At the r²SCAN+rVV10 level, Sn₁₆ICl₈F₅₅ (Pm) shows a calculated band gap of 1.78 eV.
According to r²SCAN+U, Mn₁₂NiCl₂₄F₂ (P3̄) has a calculated band gap of 2.39 eV.
According to PBE, potassium cyanate (Ima2) has a calculated band gap of 4.66 eV.
According to HSE06, InYN₂ (R3̄m) has a calculated band gap of 2.69 eV.